DFT results

| crystal | case | theory | remark | result |
|---|---|---|---|---|
| tetragonal (P42/nmc) ZrO2 with Ca on 6.25% of the cation sites and compensating vacancies on 3.12% of the O sites | clamped to the polar phase's (001) plane at 0% biaxial strain, in its own lowest orientation, one quasi-random Zr30Ca2O62 cell | r2SCAN+rVV10 | the tetragonal cell is distorted, and is tetragonal only on average | unit-cell volume per cation site 34.13 Å^3; σ∥ (mean in-plane stress, tensile positive) 2.9 GPa |
| titanium-doped Hf0.5Zr0.5O2, antipolar orthorhombic phase (Pbca), dopant concentration 12.5% of cation sites | Hf14Zr14Ti4O64 SQS supercell, one configuration, matched to the polar phase's (001) plane at 0% biaxial strain, own lowest-energy orientation | r2SCAN+rVV10 | - | unit-cell volume per cation site 32.51 Å^3; σ∥ (mean in-plane stress, tensile positive) -0.3 GPa |
| magnesium- and titanium-codoped wurtzite Al0.75Sc0.25N, with 8.33% and 8.33% of cation sites occupied, respectively | fully relaxed, one Al28Sc12Ti4Mg4N48 SQS, uniform switching through the layered hexagonal (P6_3/mmc) structure | r2SCAN+rVV10 | - | V‡ per cation site 22.11 Å^3; c/a (TS) 1.311; calculated VBM–CBM gap (at the transition state) 1.6 eV |
| polar orthorhombic (Pca21) HfO2 with Al on 12.5% of the cation sites and compensating vacancies on 3.12% of the O sites | clamped to the polar phase's (001) plane at -2% biaxial strain, in its own lowest orientation, one quasi-random Hf28Al4O62 cell | r2SCAN+rVV10 | - | unit-cell volume per cation site 33.08 Å^3; σ∥ (mean in-plane stress, tensile positive) 0.6 GPa |
| ZB AlN containing 4.17% zinc and 4.17% germanium (cation basis) | relaxed lattice parameters and positions (zero stress), one Al44Zn2Ge2N48 SQS, no configurational averaging | r2SCAN+rVV10 | - | unit-cell volume per cation site 20.96 Å^3 |
| Pca2₁ HfO2 with 6.25% Tb on cation sites, compensated by vacancies on 1.56% of O sites | no applied stress, Hf30Tb2O63 quasirandom supercell (one configuration), homogeneous reversal via polar-spacer layer interchange | r2SCAN+rVV10 | another path to the same state is lower; 4f levels left out | V‡ per cation site 35.58 Å^3; calculated VBM–CBM gap (at the transition state) 4.0 eV |